Simulation summary

1. gas-phase reaction TiCl3(NEtMe) → TiHCl3 + MeN=CHMe: PBE0-D3(BJ) (remark: not checked against measurements; the saddle lies below the separated products) activation enthalpy at 298 K (one step) 205.3 kJ/mol, activation entropy at 298 K and 1 bar (one step) -9 J/(mol K)